Simulation summary

Within rev-vdW-DF2, *MoO2Br2 → *MoO2Br + *Br on C2H5*-precovered Mo(110), 3.6 C2H5* nm⁻² (1.12 nm² cell) (remark: this method missed its lab check on clean surfaces' barriers; the saddle has no imaginary mode on a rigid slab; the layer rearranges into a higher form than its reference, and a lower one may exist) is found to have a transition-state energy referenced to the vapour-phase reactant of -4.35 eV and a change in apparent activation energy relative to the clean surface, both measured from the gas phase of 0.83 eV.
BP (F-43m) with Sn on 3.12% of the B sites (1.3×10²¹ cm⁻³) (periodic array of neutral dopants, at the undoped r2SCAN lattice, no spin-orbit coupling) was studied in r²SCAN (remark: not checked against measurements), where its scattering potential of the dopant for conduction electrons (product of cell volume and r.m.s. matrix element, wave vector change 0.69 Å⁻¹, 0.04 eV from the band edge) equals 4 eV Å³.
Within r²SCAN+rVV10//rev-vdW-DF2, the reaction NH3* + I* → NH2* + HI* on Mo/Si-terminated tetragonal MoSi2(110) (remark: the same calculation in rev-vdW-DF2 missed its lab check) is found to have an activation barrier from reactants adsorbed at infinite separation of 1.75 eV.
The band of the symmetric Mo-F stretch of F bonded to Mo (mixed with the Al-O stretch of O bonded to three Al and Mo; one mode per cell) at the reacting site after the step MoF6 → MoF5* + F* on pristine α-Al2O3(0001) (1.4 nm² cell) was studied in HSE06-D3(BJ) (remark: such values missed their lab check in r2SCAN+rVV10; the product may have lower forms; less sure, as it couples to atoms that were held), where its harmonic frequency ω equals 719 1/cm.
Within HSE06 + one-dimensional multiphonon theory, a lithium interstitial defect paired with a strontium atom occupying a hafnium lattice site in baddeleyite-type hafnium(IV) oxide (net spin 1 μB at charge 0 and 0 μB at charge -1, in a metastable form at charge -1) (remark: one charge is never the lowest (negative U); the host also self-traps holes; from an extrapolated curve; near or past the s-wave limit, so it only shows fast capture; such values missed their lab check badly, and real capture can be far faster) is found to have a hole capture cross-section σp at 300 K via direct multiphonon emission, defect charge q = -1 before capture of 2.4e-14 cm², a hole capture cross-section σp at 150 K via direct multiphonon emission, defect charge q = -1 before capture of 4.3e-14 cm², a hole capture cross-section σp at 450 K via direct multiphonon emission, defect charge q = -1 before capture of 1.7e-14 cm², a hole capture coefficient Cp at 300 K by direct multiphonon capture, initial charge state -1 of 1.6e-07 cm³/s and an Ea of the hole-capture cross-section σp(T) around 300 K (initial charge state q = -1) of -0.02 eV.
Within G0W0@ωB97X-D3(BJ)//ωB97X-D3(BJ), gaseous PH(OMe) (name: hydrido(methoxo)phosphorus) (remark: not checked against measurements) is found to have an IE of occupied level 13, numbered from the top with degenerate levels merged of 23.3 eV and an IE of occupied level 14, numbered from the top with degenerate levels merged of 32.0 eV.
Within r²SCAN, an In atom (with a share of the trapped electrons; neighbours O at 2.16, 2.22, 2.27 and 2.33 Å; nearest metal In at 2.83 Å; 3.34 Å from the defect) at interstitial H (charge -1; as a hydroxyl; nearest metals In at 2.5 Å, In at 2.6 Å, In at 2.8 Å, In at 2.8 Å and In at 3.0 Å) in amorphous In2O3 (remark: a learned potential made the glass; it may ionize in a larger cell; metals trap two of the electrons, and in HSE06 such forms are almost never as stable as charge +1; includes a lasting rearrangement of the glass) is found to have a number of s electrons gained within the atom's sphere on introducing the defect of 0.17.
inward transport of oxygen atoms at the (10-11)-oriented ruthenium surface (the most weakly bound atom of an adsorbed layer of 4.5 O atoms/nm² (3 per cell), with the others left on the surface, from its most stable site on the surface to that up to 2.15 Å deep) was studied in BEEF-vdW on rescaled rev-vdW-DF2 geometries (remark: not checked against measurements), where its overall energy barrier without zero-point correction equals 2.95 eV.